Calculated properties

HSE06 on r2SCAN+rVV10 geometries predicts that a free-standing Hf₀.₅Zr₀.₅O₂ slab (parent phase: polar orthorhombic Pca21, orientation: (010), cation layers: 6) (polar axis c, Hf and Zr in alternate planes, with 1 H2O taken up on each face per 27 Å² cell) (remark: not checked against measurements) has an E_form from bulk monoclinic P21/c and free molecular H₂O at 0 K of 281.8 meV per cation and a bulk energy difference ΔE, parent phase minus monoclinic (P21/c) phase of 66.5 meV per cation.
DFT-HSE06 gives interstitial H in cubic Y2O3 (space group Ia-3) (charge 0, spin 1/2, about C3 symmetry, nucleus: O with 4 Y at 2.26 to 2.32 Å and 1 H at 2.51 Å, 2.51 Å from the atom with the most spin, mean of 3 alike) (remark: this charge is never the stable one) a site-projected net spin of p character (PAW sphere) of 0.044 electrons.
BEEF-vdW on rev-vdW-DF2 geometries predicts that an ordered monolayer of the thiol C11H24OS (R-SH → RS* + H*, R = 11-hydroxyundecyl, H* on a surface anion) on HfO₂(1̄11) (monoclinic, clean surface) (remark: this kind of calculation missed its lab check; at one density or more, protons moved, so the layer isn't quite the equation's product) has a surface density that minimises the energy per molecule, of the two values 2.29 and 4.58 of 2.29 molecules/nm².
r2SCAN+rVV10//rev-vdW-DF2 predicts that Si(CH3)3(OCH(CH2N(CH3)2)(CH3)) adsorbed on Ni(111) (remark: the same calculation in rev-vdW-DF2 missed its lab check) has a binding energy to the surface (negative if bound) of -1.76 eV and an E_form relative to CH₄, NH₃, H₂O, SiH₄ and H₂ gases of 3.24 eV.
transition-state theory on r2SCAN+rVV10 predicts that the reaction O-H* + Ru(EtCp)2 → O-Ru(EtCp)* + EtCpH (Ru(EtCp)2 = bis(ethylcyclopentadienyl)ruthenium) at a full inhibitor layer of trimethoxy(phenyl)silane (bound by SiPh(OMe)3 + H* → SiC8H11O2* + CH4O; 2.1 per nm²), less one molecule per cell, on amorphous SiO2 with 4.1 OH per nm² (1.45 nm² cell, gas at 10 Pa) (remark: not checked against measurements; one patch of a glass that a learned potential made; the reference layer relaxed to a lower form; the slab has a lower form; with estimated vibrations) has a log10 of the first-order rate constant for desorption of the gaseous product in s⁻¹ at 250 °C of -0.5 and a log10 of the forward rate per site in s⁻¹ at 250 °C, ignoring the reverse reaction of -11.3.
harmonic transition-state theory on RPBE//rev-vdW-DF2 predicts that the reaction Ni(acac)2* → Ni(CH3C(O)CC(CH3)O)(acac)* + H* on Al/Ni-terminated NiAl(110) (acac: acetylacetonate) (remark: a much lower path may exist) has a log10(k1/s⁻¹), forward step, T = 200 °C of -12.4, a log10(k1/s⁻¹), forward step, T = 300 °C of -8.3, a log10(k1/s⁻¹), forward step, T = 400 °C of -5.4, a log10 of the reverse rate coefficient in s⁻¹ per surface site at 300 °C, for unit coverages of the reacting species of -10.4 and a log10 of the probability of reaction per surface impingement from the gas at 300 °C of -26.8.
PBEsol + Boltzmann transport with a constant mean free path predicts that the La-Ni-In compound LaNiIn₄ (space group Cmcm) (r2SCAN structure, axes a < c < b) (remark: the same calculation in r2SCAN missed its lab check) has a 295 K Hall concentration (unsigned, from the mean Hall coefficient) of 2.70 ×10²² cm⁻³ and a μH(295 K) per nm of mean free path of 1.20 cm²/(V s).
DFT-HSE06 predicts that a Ge dangling bond (backed by three Ge) near the interface of GeO2 on Ge(001) (1.4 Å into the Ge from interface 2) (remark: one site in one model; one charge is only metastable; this method failed its lab check on Si and SiC) has a thermodynamic transition level ε(+1/0) relative to the Ge valence band maximum of -0.31 eV, a distance of the (+1/0) trap level below EC of Ge of 0.97 eV, a (+1/0) charge transition level above the a-GeO₂ VBM of 2.87 eV and a depth of the (+1/0) defect level below the conduction band edge of amorphous GeO₂ of 2.32 eV.
r2SCAN with HSE06 band edges predicts that Naᵢ in cubic diamond (carbon) (with the pure elements as reservoirs) (remark: a lower state may be missing; not checked against measurements) has a defect formation energy E^f for a mid-gap Fermi level of 17.33 eV and a favored charge state for the Fermi level at the gap center of 1 e.
PBEsol on r2SCAN+rVV10 geometries predicts that a shorted capacitor of polar (Pca21) Hf0.5Zr0.5O2 (001) between W(110) electrodes (8 cation planes thick, ordered alloy, bcc W strained to fit the film, abrupt single-domain model, polarization counted from cubic fluorite, with Ti in place of all the outermost cations at its top interface, polarized away from the top interface) (remark: the same calculation in HSE06 missed its lab check) has a Φn (P pointing away from the interface) of 1.55 eV, a Φn (P pointing toward the interface) of 1.67 eV, a hole barrier height for polarization directed away from the interface of 2.53 eV and a φBp at the interface where P points from the film into the electrode of 2.41 eV.
RPBE//rev-vdW-DF2 gives the decomposition of surface-bound MoH(CO)₂ to surface-bound Mo(CO)₂ and hydrogen adatom on Mo(110) an intrinsic activation energy of the surface step, from the adsorbed reactant of 0.29 eV.
r2SCAN-D4/SMD//B3LYP-D4 gives the hydrolysis of the Si–C bond of SiF₃-CH₃ (a low-k organosilicate cluster model) in aqueous solution (1 further explicit water, in pure water, associative path) (remark: this method missed its lab check; a lower path may exist) a Gibbs energy of activation at 25 °C taken as the largest increase from the reactants or any preceding minimum of 165.4 kJ mol⁻¹ and a per-bond log10 TST rate (rate in s⁻¹) in water alone at T = 25 °C of -16.2.